Relaxed structures from a DFT study of these cases:
- an O vacancy with added N near the interface of amorphous ZrO2 on amorphous SiO2
- an O vacancy near the interface of amorphous ZrO2 on amorphous SiO2

They can include metastable forms and reference structures, such as a clean host or a free molecule. Learned potentials proposed many of the starting structures, and made any amorphous part.

A periodic cell (NO149Si35Zr40, charge +2, net moment 1 μB), relaxed in HSE06:
225
Lattice="11 0 0 0 11 0 0 0 24.5741" pbc="T T T"
O 7.035 3.683 0.14
Zr 8.068 7.37 0.074
Si 8.001 2.362 0.218
Zr 3.276 10.757 0.245
O 0.739 8.684 0.428
O 1.228 3.264 0.562
Zr 4.36 7.607 0.906
O 7.047 1.234 0.961
O 9.328 2.804 1.079
Zr 10.662 4.666 1.131
Zr 10.796 10.299 1.236
O 1.589 0.262 1.302
O 8.778 5.786 1.348
O 6.275 8.008 1.263
O 9.034 8.707 1.409
Zr 7.283 10.068 1.504
O 3.97 0.854 1.891
O 9.1 0.144 2.005
O 3.35 9.222 1.955
Zr 2.253 2.126 2.091
O 0.653 5.925 2.329
O 4.206 3.331 2.494
O 3.469 6.68 2.489
Zr 5.695 1.933 2.683
O 0.255 9.106 2.947
O 5.842 10.79 2.94
O 0.276 1.627 3.027
O 7.42 2.982 2.974
Zr 7.894 4.953 2.992
Zr 9.326 1.91 3.111
O 9.837 4.173 3.218
Zr 1.734 7.681 3.256
Zr 9.4 8.316 3.448
O 7.614 9.214 3.361
O 1.73 3.607 3.451
O 5.958 5.463 3.517
Zr 3.716 10.46 3.54
Zr 3.948 5.013 3.645
O 2.615 1.065 3.985
O 8.316 6.644 4.122
Zr 0.401 5.055 4.349
O 8.275 0.625 4.414
O 10.962 7.154 4.508
O 2.239 6.015 4.648
O 2.766 8.785 4.575
O 5.467 1.689 4.661
Zr 6.711 10.207 4.874
Zr 1.181 2.065 5.032
O 10.039 2.396 5.234
O 4.706 10.224 5.256
O 3.931 3.908 5.383
O 7.578 4.436 5.404
Zr 6.615 6.309 5.429
O 9.35 9.057 5.393
O 6.212 8.274 5.472
O 4.58 6.327 5.611
O 0.357 0.221 5.708
O 1.294 3.939 5.893
O 10.183 5.334 6.049
Zr 9.289 0.418 6.135
Zr 4.223 8.405 6.21
Zr 4.529 2.201 6.34
Zr 9.925 7.348 6.342
Zr 8.998 3.704 6.516
Zr 2.813 5.197 6.63
O 2.502 1.675 6.688
O 7.388 10.696 6.746
O 8.027 6.733 7.016
O 8.468 1.882 7.245
Zr 0.971 10.116 7.216
O 0.539 8.079 7.301
O 2.91 9.756 7.385
O 3.206 7.047 7.516
O 4.973 0.589 7.597
O 6 2.884 7.644
O 9.957 10.388 7.832
O 3.488 3.738 8.021
O 5.164 8.727 8.015
O 0.113 2.994 8.239
O 1.301 5.53 8.165
Zr 6.867 0.989 8.274
O 5.717 5.766 8.404
O 8.897 4.335 8.458
Zr 1.937 2.281 8.582
O 1.112 0.394 8.776
Zr 7.725 5.999 8.913
Zr 1.845 7.378 8.975
Zr 4.061 10.429 9.015
Zr 5.196 3.909 9.291
Zr 10.855 4.631 9.315
O 9.723 6.578 9.327
Zr 4.953 7.429 9.492
O 3.469 1.397 9.633
O 8.5 1.093 9.743
O 6.156 10.457 9.658
O 3.265 8.642 9.762
O 0.522 8.934 9.789
Zr 10.233 10.874 9.79
O 7.039 7.562 9.989
O 3.491 6.101 10.093
O 6.05 2.186 10.16
O 6.994 4.56 10.25
O 1.423 3.638 10.479
Zr 8.024 2.851 10.733
O 0.959 6.333 10.694
Zr 10.379 7.712 10.776
O 9.13 9.349 10.762
O 9.833 3.795 11.009
Zr 7.095 9.431 11.046
O 4.08 3.772 11.076
O 10.936 1.039 11.163
O 3.963 10.674 11.396
O 5.203 8.402 11.452
Zr 4.217 1.765 11.558
Zr 2.604 5.127 11.585
Zr 0.268 2.726 12.054
Si 4.198 9.367 12.301
O 7.3 10.835 12.37
O 2.409 2.032 12.52
O 7.959 2.349 12.601
N 9.418 6.912 12.64
O 5.489 1.635 13.033
O 10.65 7.382 12.954
O 2.871 8.731 13.009
Si 7.024 1.173 13.232
O 3.459 5.891 13.222
O 0.928 4.424 13.255
O 7.28 8.202 13.338
O 5.119 9.758 13.61
O 0.316 1.904 13.893
Si 1.859 1.49 13.982
Si 8.321 7.179 14.016
O 2.047 10.911 14.058
Si 6.054 8.709 14.381
Si 2.321 9.394 14.4
O 9.591 4.161 14.517
O 7.67 5.854 14.577
Si 4.288 6.018 14.597
O 5.289 7.322 14.616
Si 0.195 4.514 14.721
Si 10.912 7.528 14.694
O 7.392 0.91 14.776
O 5.065 4.607 14.826
O 0.907 8.723 14.812
O 9.376 7.858 15.048
O 2.746 2.204 15.095
O 0.392 6.103 15.121
Si 8.367 4.662 15.472
O 6.925 9.424 15.541
O 3.288 9.234 15.666
O 7.166 3.719 15.998
O 3.433 6.246 15.968
Si 7.604 10.877 15.979
O 0.647 3.787 16.07
Si 5.545 3.862 16.193
O 9.162 10.908 16.439
O 4.884 2.408 16.471
Si 3.334 1.962 16.579
O 9.134 5.301 16.722
O 3.011 0.45 16.999
O 0.259 1.379 17.108
Si 3.328 9.892 17.154
O 6.835 0.315 17.316
Si 0.852 2.878 17.39
O 5.014 4.769 17.439
Si 4.146 6.148 17.432
O 2.456 2.847 17.612
Si 9.931 0.637 17.682
O 5.242 7.308 17.689
O 4.776 9.843 17.765
O 2.386 9.018 18.119
Si 8.897 5.685 18.267
O 7.561 6.516 18.368
Si 6.128 10.359 18.391
O 9.098 1.813 18.455
O 3.026 6.423 18.563
O 0.126 3.427 18.731
O 10.14 6.581 18.731
O 6.964 9.014 18.727
Si 6.403 7.498 18.799
O 10.252 10.529 18.812
O 8.697 4.339 19.115
Si 2.582 7.849 19.236
Si 9.653 3.069 19.331
O 5.891 0.199 19.728
O 1.174 7.655 19.923
Si 10.65 7.244 20.104
O 5.916 7.109 20.292
Si 9.816 10.186 20.338
O 3.643 8.332 20.374
O 9.827 8.583 20.494
O 8.337 10.727 20.684
Si 6.93 0.477 20.919
O 9.628 2.783 20.933
O 7.138 2.062 21.033
O 10.496 6.142 21.286
Si 4.717 7.527 21.294
O 10.871 10.914 21.334
Si 8.301 2.803 21.868
O 3.947 6.243 21.897
O 7.789 4.281 22.256
O 6.23 10.956 22.269
O 5.377 8.462 22.467
O 1.087 7.502 22.731
Si 0.43 0.344 22.776
O 1.013 1.871 22.776
Si 10.728 6.571 22.83
O 5.195 4.199 22.932
O 2.604 4.101 22.99
Si 3.877 5.133 23.087
O 1.718 10.284 23.101
Si 6.089 9.702 23.238
O 8.486 2.007 23.281
O 9.48 7.435 23.329
Si 6.68 4.602 23.4
Si 1.98 2.792 23.712
Si 1.602 8.681 23.668
O 6.77 6.141 23.796
O 10.882 5.354 23.888
O 10.436 0.052 23.986
O 7.489 9.339 23.976
O 3.169 8.64 24.074
O 3.093 1.778 24.323
O 3.92 5.944 24.48
O 5.237 10.18 24.555

A periodic cell (NO149Si35Zr40, charge +1), relaxed in HSE06:
225
Lattice="11 0 0 0 11 0 0 0 24.5741" pbc="T T T"
O 7.041 3.675 0.124
Zr 8.063 7.365 0.088
Si 8.017 2.362 0.212
Zr 3.281 10.746 0.264
O 0.753 8.67 0.439
O 1.228 3.272 0.565
O 7.065 1.228 0.944
Zr 4.355 7.587 0.925
O 9.334 2.806 1.085
Zr 10.649 4.667 1.141
Zr 10.798 10.284 1.24
O 1.582 0.258 1.31
O 6.267 8.009 1.262
O 8.764 5.782 1.362
O 9.036 8.704 1.412
Zr 7.292 10.074 1.506
O 3.969 0.848 1.901
O 9.111 0.144 2.007
O 3.37 9.228 1.952
Zr 2.256 2.129 2.099
O 0.635 5.928 2.336
O 4.203 3.32 2.489
O 3.453 6.673 2.501
Zr 5.693 1.927 2.697
O 5.852 10.791 2.939
O 0.282 1.652 3.033
O 7.421 2.968 2.972
Zr 7.878 4.945 3.02
O 0.246 9.098 2.954
Zr 9.328 1.908 3.124
O 9.833 4.169 3.225
Zr 1.722 7.672 3.278
O 1.758 3.63 3.446
O 7.613 9.206 3.354
O 5.935 5.442 3.526
Zr 9.393 8.301 3.461
Zr 3.716 10.46 3.552
Zr 3.911 4.986 3.662
O 2.608 1.063 3.989
O 8.299 6.638 4.128
O 8.275 0.612 4.415
Zr 0.388 5.055 4.364
O 10.95 7.151 4.526
O 2.752 8.795 4.573
O 5.442 1.692 4.662
O 2.223 6.021 4.66
Zr 6.714 10.184 4.881
Zr 1.177 2.061 5.046
O 10.033 2.386 5.236
O 4.712 10.212 5.253
O 3.914 3.902 5.395
O 7.583 4.425 5.383
Zr 6.591 6.291 5.446
O 9.328 9.041 5.401
O 6.202 8.254 5.459
O 4.561 6.318 5.636
O 0.349 0.213 5.697
O 1.28 3.938 5.882
Zr 9.283 0.406 6.145
O 10.164 5.331 6.057
Zr 4.207 8.395 6.231
Zr 4.51 2.192 6.362
Zr 9.904 7.338 6.372
Zr 8.989 3.688 6.527
O 2.484 1.67 6.694
Zr 2.794 5.199 6.665
O 7.384 10.671 6.75
O 7.998 6.713 7.019
O 8.441 1.866 7.231
Zr 0.981 10.11 7.205
O 0.518 8.084 7.313
O 2.919 9.767 7.357
O 3.168 7.052 7.533
O 4.964 0.572 7.596
O 5.983 2.867 7.651
O 9.962 10.381 7.827
O 3.464 3.721 8.027
O 5.155 8.706 8.01
O 1.269 5.525 8.144
O 0.1 2.99 8.197
Zr 6.855 0.96 8.29
O 5.68 5.738 8.408
O 8.863 4.299 8.457
Zr 1.905 2.265 8.611
O 1.121 0.366 8.774
Zr 7.698 5.977 8.927
Zr 1.785 7.37 9.025
Zr 4.051 10.419 9.027
Zr 5.175 3.884 9.306
Zr 10.829 4.62 9.313
O 9.69 6.539 9.309
Zr 4.908 7.405 9.491
O 3.467 1.383 9.636
O 8.487 1.067 9.729
O 3.229 8.646 9.739
O 6.125 10.43 9.67
O 0.489 8.91 9.847
Zr 10.239 10.792 9.801
O 6.993 7.527 9.993
O 3.44 6.099 10.103
O 6.033 2.159 10.161
O 6.973 4.532 10.249
O 1.405 3.588 10.451
Zr 8.018 2.82 10.72
O 0.913 6.264 10.66
O 9.063 9.306 10.707
Zr 10.286 7.647 10.855
O 9.827 3.739 10.979
O 10.923 1.001 11.146
O 4.051 3.755 11.079
Zr 7.064 9.392 11.082
O 5.149 8.369 11.44
O 3.942 10.656 11.415
Zr 4.206 1.746 11.567
Zr 2.549 5.105 11.593
Zr 0.246 2.684 12.049
Si 4.188 9.349 12.321
O 7.317 10.854 12.333
O 2.393 1.995 12.516
O 7.959 2.355 12.598
N 9.562 6.772 12.618
O 10.812 7.596 12.909
O 5.491 1.627 13.034
O 2.887 8.719 13.07
Si 7.031 1.17 13.219
O 0.938 4.388 13.216
O 3.434 5.895 13.194
O 7.307 8.205 13.256
O 5.171 9.741 13.579
Si 8.443 7.182 13.848
O 0.3 1.86 13.883
Si 1.846 1.464 13.983
O 2.049 10.892 14.09
Si 6.111 8.674 14.332
O 9.589 4.135 14.502
O 7.706 5.909 14.49
Si 2.341 9.381 14.462
Si 4.282 6.031 14.555
O 5.307 7.309 14.562
Si 10.935 7.575 14.579
Si 0.177 4.554 14.67
O 7.41 0.889 14.757
O 5.035 4.608 14.784
O 0.368 6.128 15.041
O 9.397 7.915 14.955
O 0.976 8.698 14.958
O 2.738 2.194 15.085
Si 8.363 4.721 15.399
O 6.949 9.395 15.514
O 3.369 9.283 15.695
O 7.162 3.77 15.936
O 3.443 6.284 15.933
O 0.655 3.82 16.02
Si 7.609 10.847 15.954
Si 5.547 3.89 16.151
O 4.884 2.44 16.453
O 9.156 10.9 16.452
Si 3.337 1.987 16.568
O 9.108 5.345 16.677
O 3.037 0.482 17.033
O 0.251 1.408 17.071
Si 3.338 9.92 17.187
O 6.799 0.298 17.266
Si 0.844 2.914 17.336
O 5.027 4.806 17.398
Si 4.165 6.187 17.389
O 2.447 2.881 17.583
O 5.267 7.342 17.648
Si 9.944 0.646 17.666
O 4.742 9.853 17.895
O 2.361 9.043 18.12
Si 8.89 5.693 18.227
O 7.566 6.532 18.389
Si 6.139 10.377 18.396
O 9.103 1.807 18.456
O 3.056 6.456 18.534
O 0.117 3.453 18.684
O 10.14 6.565 18.723
O 6.983 9.035 18.726
Si 6.407 7.522 18.781
O 10.298 10.551 18.803
O 8.682 4.338 19.065
Si 2.578 7.862 19.221
Si 9.655 3.085 19.299
O 5.954 0.248 19.72
O 1.18 7.618 19.913
Si 10.649 7.233 20.089
O 5.892 7.132 20.266
Si 9.858 10.194 20.322
O 3.617 8.343 20.383
O 9.849 8.59 20.47
O 8.388 10.748 20.685
Si 6.981 0.496 20.92
O 9.653 2.824 20.91
O 7.175 2.081 21.046
O 10.483 6.149 21.288
Si 4.706 7.542 21.285
O 10.916 10.904 21.329
Si 8.341 2.831 21.865
O 3.952 6.252 21.903
O 7.812 4.303 22.255
O 6.275 10.959 22.26
O 5.379 8.48 22.449
O 1.081 7.503 22.733
Si 0.449 0.332 22.781
O 1.024 1.862 22.788
Si 10.717 6.576 22.832
O 5.207 4.203 22.912
O 2.616 4.093 22.989
Si 3.887 5.131 23.083
O 1.736 10.275 23.116
Si 6.097 9.71 23.23
O 8.535 2.033 23.277
O 9.471 7.442 23.334
Si 6.69 4.604 23.392
Si 1.986 2.791 23.724
Si 1.613 8.668 23.677
O 6.767 6.141 23.798
O 10.868 5.359 23.892
O 10.444 0.028 23.979
O 7.487 9.335 23.982
O 3.179 8.617 24.082
O 3.094 1.778 24.344
O 3.929 5.926 24.485
O 5.237 10.208 24.531

A periodic cell (NO149Si35Zr40, charge +1), relaxed in HSE06:
225
Lattice="11 0 0 0 11 0 0 0 24.5741" pbc="T T T"
O 7.025 3.707 0.096
Zr 8.05 7.381 0.089
Si 7.983 2.392 0.21
Zr 3.285 10.786 0.246
O 0.738 8.733 0.461
O 1.215 3.281 0.557
Zr 4.338 7.615 0.909
O 7.028 1.276 0.965
O 9.303 2.83 1.083
Zr 10.635 4.67 1.149
O 6.248 8.014 1.231
O 1.598 0.295 1.286
Zr 10.789 10.366 1.271
O 9.02 8.752 1.384
O 8.745 5.864 1.456
Zr 7.257 10.102 1.486
O 3.967 0.897 1.899
O 3.365 9.264 1.945
O 9.052 0.162 1.997
Zr 2.233 2.142 2.098
O 0.665 5.911 2.306
O 4.191 3.383 2.543
O 3.462 6.705 2.5
Zr 5.672 1.974 2.732
O 0.224 9.145 2.949
O 0.216 1.573 2.987
O 7.392 3.043 2.998
O 5.828 10.813 2.955
Zr 9.281 1.925 3.114
Zr 7.904 5.008 3.134
O 9.831 4.176 3.23
Zr 1.696 7.701 3.252
O 7.549 9.173 3.312
Zr 9.358 8.326 3.402
O 1.637 3.563 3.454
Zr 3.717 10.482 3.541
O 5.978 5.508 3.633
Zr 3.983 5.077 3.703
O 2.568 1.053 3.974
Zr 0.4 5.055 4.345
O 8.342 6.683 4.292
O 8.21 0.634 4.39
O 10.946 7.17 4.433
O 2.744 8.797 4.56
O 5.384 1.711 4.679
O 2.219 6.025 4.651
Zr 6.7 10.153 4.873
Zr 1.142 2.046 5.032
O 10.007 2.381 5.227
O 9.278 9.119 5.318
O 4.697 10.201 5.261
O 3.881 3.902 5.393
O 7.628 4.448 5.472
O 6.19 8.226 5.504
O 4.53 6.316 5.618
Zr 6.583 6.264 5.633
O 0.296 0.214 5.687
O 1.258 3.926 5.883
O 10.186 5.359 6.028
Zr 9.219 0.426 6.121
Zr 9.856 7.368 6.239
Zr 4.183 8.393 6.208
Zr 4.47 2.205 6.394
Zr 9.069 3.698 6.584
Zr 2.767 5.174 6.648
O 2.435 1.649 6.7
O 7.322 10.719 6.733
O 8.086 6.794 7.091
O 8.416 1.896 7.241
O 0.453 8.106 7.224
Zr 0.884 10.158 7.23
O 3.229 7.01 7.536
O 2.799 9.66 7.471
O 4.901 0.569 7.626
O 5.925 2.89 7.67
O 9.873 10.386 7.806
O 3.435 3.714 8.028
O 5.126 8.748 7.985
O 1.244 5.585 8.115
O 0.093 3.072 8.202
O 5.824 5.771 8.228
Zr 6.795 1.015 8.295
O 8.898 4.334 8.503
Zr 1.881 2.276 8.614
O 0.973 0.458 8.753
Zr 1.756 7.476 8.833
Zr 7.783 6.019 8.977
Zr 4.042 10.362 9.054
Zr 5.134 4.004 9.35
Zr 10.864 4.672 9.379
Zr 4.963 7.376 9.439
O 3.379 1.303 9.644
O 9.715 6.497 9.595
O 8.442 1.132 9.736
O 0.51 9.004 9.723
O 6.126 10.453 9.679
O 3.26 8.504 9.786
Zr 10.145 10.884 9.785
O 7.005 7.582 9.949
O 3.841 5.806 10.059
O 5.996 2.215 10.156
O 6.937 4.608 10.277
O 1.409 3.638 10.475
O 1.16 6.399 10.593
Zr 7.986 2.886 10.737
O 9.102 9.324 10.725
Zr 10.503 7.79 10.924
O 9.827 3.751 11.023
O 4.025 3.659 11.141
Zr 7.085 9.399 11.069
O 10.882 1.022 11.161
O 5.194 8.327 11.428
O 3.933 10.578 11.383
Zr 4.196 1.684 11.549
Zr 2.646 5.122 11.563
Zr 0.26 2.692 12.081
Si 4.206 9.285 12.303
O 7.351 10.853 12.333
O 2.378 1.92 12.505
O 7.895 2.386 12.6
O 9.507 6.757 12.653
N 10.779 7.545 12.901
O 5.463 1.555 13.035
O 2.906 8.676 13.07
Si 7.017 1.159 13.217
O 3.496 5.896 13.18
O 0.977 4.369 13.254
O 7.368 8.185 13.254
O 5.2 9.704 13.547
O 0.302 1.835 13.896
Si 8.454 7.149 13.884
Si 1.843 1.411 13.981
O 2.025 10.837 14.096
Si 6.15 8.661 14.316
O 7.734 5.838 14.441
O 9.631 4.11 14.518
Si 2.355 9.333 14.466
Si 4.333 6.016 14.551
O 5.37 7.285 14.558
Si 10.969 7.518 14.604
Si 0.224 4.521 14.713
O 7.421 0.889 14.753
O 5.07 4.586 14.776
O 9.41 7.806 15.011
O 1.013 8.639 15.002
O 2.747 2.143 15.075
O 0.401 6.08 15.126
Si 8.388 4.68 15.399
O 6.98 9.389 15.494
O 3.415 9.256 15.674
O 7.186 3.73 15.932
O 3.493 6.272 15.927
Si 7.628 10.845 15.945
O 0.673 3.762 16.056
Si 5.571 3.857 16.142
O 4.907 2.406 16.426
O 9.174 10.89 16.445
Si 3.363 1.947 16.552
O 9.092 5.342 16.68
O 3.076 0.444 17.024
O 0.29 1.353 17.099
Si 3.369 9.882 17.169
O 6.812 0.277 17.259
Si 0.883 2.858 17.367
O 5.047 4.766 17.392
Si 4.204 6.16 17.388
O 2.489 2.834 17.587
Si 9.964 0.613 17.673
O 5.323 7.296 17.65
O 4.771 9.797 17.879
O 2.375 9.013 18.092
Si 8.919 5.668 18.239
Si 6.158 10.347 18.385
O 9.13 1.778 18.462
O 3.091 6.441 18.528
O 7.604 6.503 18.468
O 0.165 3.393 18.722
O 10.178 6.534 18.724
O 7.016 9.014 18.72
Si 6.438 7.503 18.802
O 10.293 10.511 18.809
O 8.73 4.303 19.06
Si 2.595 7.847 19.206
Si 9.689 3.047 19.314
O 5.954 0.22 19.705
O 1.204 7.599 19.911
Si 10.673 7.214 20.091
O 5.899 7.144 20.286
Si 9.853 10.171 20.332
O 3.628 8.358 20.361
O 9.869 8.567 20.478
O 8.376 10.713 20.69
Si 6.976 0.48 20.908
O 9.659 2.795 20.926
O 7.18 2.063 21.019
O 10.502 6.144 21.3
Si 4.698 7.559 21.283
O 10.893 10.907 21.339
Si 8.329 2.819 21.857
O 3.927 6.277 21.892
O 7.796 4.296 22.219
O 6.253 10.968 22.249
O 5.354 8.494 22.459
Si 0.434 0.359 22.783
O 1.014 1.887 22.774
Si 10.701 6.595 22.842
O 1.062 7.526 22.765
O 5.194 4.232 22.885
O 2.597 4.124 22.985
Si 3.873 5.155 23.071
O 1.722 10.305 23.113
Si 6.086 9.723 23.225
O 8.498 2.034 23.279
O 9.452 7.464 23.326
Si 6.683 4.623 23.357
Si 1.977 2.813 23.712
Si 1.588 8.708 23.694
O 6.785 6.159 23.756
O 10.825 5.379 23.909
O 10.439 0.077 23.995
O 7.477 9.351 23.971
O 3.161 8.656 24.081
O 3.099 1.805 24.313
O 3.925 5.951 24.473
O 5.244 10.23 24.538

A periodic cell (NO149Si35Zr40, net moment 1 μB), relaxed in HSE06:
225
Lattice="11 0 0 0 11 0 0 0 24.5741" pbc="T T T"
O 7.018 3.704 0.076
Zr 8.029 7.385 0.148
Si 7.991 2.402 0.197
Zr 3.277 10.795 0.266
O 0.726 8.743 0.511
O 1.176 3.3 0.581
Zr 4.312 7.624 0.928
O 7.041 1.286 0.953
O 9.293 2.842 1.093
Zr 10.596 4.687 1.194
O 6.222 8.038 1.232
O 1.588 0.3 1.313
Zr 10.778 10.375 1.334
O 9.016 8.756 1.429
Zr 7.267 10.123 1.516
O 8.706 5.899 1.552
O 3.966 0.921 1.911
O 3.409 9.308 1.936
O 9.035 0.175 2.033
Zr 2.215 2.151 2.117
O 0.643 5.918 2.341
O 3.445 6.733 2.525
O 4.182 3.412 2.554
Zr 5.665 1.996 2.742
O 0.189 1.558 3.006
O 7.383 3.061 3.029
O 0.202 9.139 3.003
O 5.85 10.833 2.967
Zr 9.263 1.942 3.153
O 9.821 4.178 3.264
Zr 7.88 5.032 3.258
Zr 1.664 7.687 3.308
O 7.536 9.148 3.339
O 1.599 3.556 3.464
Zr 9.346 8.304 3.473
Zr 3.734 10.504 3.552
Zr 3.999 5.099 3.726
O 5.968 5.535 3.692
O 2.551 1.055 3.979
O 8.211 0.63 4.423
Zr 0.386 5.047 4.397
O 8.355 6.683 4.428
O 10.937 7.153 4.493
O 2.752 8.815 4.555
O 5.351 1.725 4.674
O 2.217 6.03 4.672
Zr 6.718 10.125 4.908
Zr 1.132 2.051 5.053
O 9.991 2.404 5.268
O 4.722 10.195 5.258
O 3.889 3.907 5.389
O 9.259 9.104 5.376
O 7.619 4.449 5.525
O 6.194 8.201 5.561
O 0.283 0.222 5.697
O 4.519 6.314 5.687
Zr 6.582 6.252 5.837
O 1.278 3.926 5.888
O 10.184 5.342 6.106
Zr 9.216 0.433 6.158
Zr 4.167 8.408 6.223
Zr 9.828 7.343 6.346
Zr 4.471 2.221 6.415
O 2.435 1.654 6.705
Zr 9.05 3.701 6.675
Zr 2.799 5.188 6.665
O 7.326 10.714 6.763
O 8.085 6.78 7.224
O 0.501 8.123 7.196
Zr 0.901 10.166 7.229
O 8.411 1.892 7.283
O 2.823 9.712 7.412
O 4.895 0.586 7.624
O 3.251 7.028 7.598
O 5.941 2.901 7.676
O 9.892 10.397 7.834
O 3.463 3.708 8.023
O 5.112 8.803 7.981
O 1.296 5.552 8.066
O 0.096 3.058 8.171
Zr 6.778 1.014 8.33
O 5.898 5.781 8.258
Zr 1.895 2.269 8.629
O 8.872 4.3 8.616
O 1.027 0.433 8.785
Zr 1.693 7.454 8.843
Zr 4.013 10.379 9.059
Zr 7.886 6.085 9.241
O 9.935 6.586 9.244
Zr 10.909 4.669 9.34
Zr 5.169 4.024 9.355
Zr 4.92 7.398 9.396
O 3.413 1.335 9.653
O 3.197 8.53 9.748
O 0.458 8.979 9.74
O 6.069 10.504 9.71
O 8.448 1.098 9.755
O 6.936 7.718 9.843
Zr 10.176 10.813 9.822
O 3.854 5.808 10.078
O 6.03 2.234 10.158
O 6.926 4.609 10.329
O 1.447 3.6 10.447
O 1.14 6.282 10.531
Zr 8.049 2.899 10.695
O 9.105 9.303 10.794
O 9.88 3.804 11.036
Zr 10.464 7.683 10.962
Zr 7.066 9.418 11.079
O 10.871 1.028 11.165
O 4.048 3.669 11.159
O 5.125 8.367 11.395
O 3.892 10.613 11.424
Zr 4.238 1.696 11.559
Zr 2.668 5.121 11.574
N 8.682 6.594 11.663
Zr 0.292 2.691 12.065
Si 4.176 9.308 12.328
O 7.349 10.869 12.344
O 2.405 1.94 12.517
O 7.968 2.392 12.564
O 0.374 7.47 12.675
O 5.517 1.609 13.045
O 7.221 8.17 13.061
O 2.889 8.693 13.099
Si 7.069 1.196 13.207
O 3.506 5.908 13.206
O 0.981 4.365 13.254
Si 8.286 6.938 13.301
O 5.178 9.706 13.577
O 0.321 1.869 13.903
Si 1.859 1.435 13.987
O 2.024 10.866 14.116
O 7.662 5.727 14.16
Si 0.02 7.471 14.235
O 9.407 7.625 14.257
Si 6.178 8.651 14.267
Si 2.241 9.333 14.456
O 9.645 4.18 14.607
Si 4.346 6.035 14.574
O 5.402 7.288 14.598
O 7.495 0.92 14.741
Si 0.246 4.56 14.718
O 5.058 4.593 14.805
O 0.828 8.697 14.888
O 0.422 6.138 15.025
O 2.769 2.154 15.089
Si 8.337 4.815 15.332
O 7.098 9.368 15.385
O 3.246 9.206 15.71
O 7.207 3.815 15.945
Si 7.689 10.824 15.89
O 3.538 6.301 15.973
O 0.708 3.837 16.087
Si 5.59 3.869 16.157
O 4.957 2.398 16.417
O 9.224 10.855 16.43
Si 3.412 1.949 16.551
O 8.858 5.725 16.566
O 3.158 0.448 17.044
O 0.328 1.366 17.046
O 6.828 0.213 17.19
Si 3.35 9.87 17.174
Si 0.927 2.865 17.352
O 5.031 4.727 17.429
Si 4.277 6.17 17.417
Si 10.023 0.595 17.638
O 2.53 2.832 17.584
O 5.504 7.196 17.651
O 4.803 9.69 17.783
Si 8.933 5.741 18.174
O 2.371 9.091 18.192
Si 6.161 10.303 18.323
O 9.162 1.733 18.429
O 3.201 6.538 18.567
O 0.216 3.342 18.731
O 10.268 6.482 18.684
O 7.04 9.008 18.731
O 8.78 4.255 18.754
O 7.731 6.527 18.828
O 10.387 10.521 18.795
Si 6.493 7.493 18.89
Si 9.697 3.041 19.231
Si 2.616 7.895 19.264
O 5.948 0.207 19.627
O 1.234 7.541 19.942
Si 10.69 7.188 20.073
O 5.838 7.193 20.334
Si 9.881 10.17 20.297
O 9.897 8.562 20.414
O 3.594 8.427 20.457
O 8.39 10.712 20.595
Si 6.977 0.446 20.837
O 9.588 2.882 20.849
O 7.157 2.03 20.997
O 10.467 6.159 21.312
Si 4.656 7.587 21.351
O 10.859 10.903 21.371
Si 8.285 2.834 21.819
O 3.876 6.292 21.923
O 7.715 4.299 22.174
O 6.278 10.893 22.171
O 5.338 8.469 22.547
Si 0.394 0.356 22.821
O 0.967 1.89 22.803
O 1.006 7.547 22.8
O 5.15 4.249 22.908
Si 10.64 6.618 22.861
O 2.551 4.131 23.003
Si 3.826 5.164 23.099
O 1.688 10.311 23.143
Si 6.091 9.731 23.24
O 8.509 2.074 23.251
O 9.39 7.492 23.33
Si 6.65 4.631 23.358
Si 1.93 2.823 23.739
Si 1.555 8.717 23.732
O 6.781 6.156 23.784
O 10.749 5.41 23.943
O 10.411 0.071 24.04
O 7.471 9.373 24.01
O 3.133 8.66 24.099
O 3.059 1.824 24.339
O 3.882 5.953 24.501
O 5.229 10.306 24.501
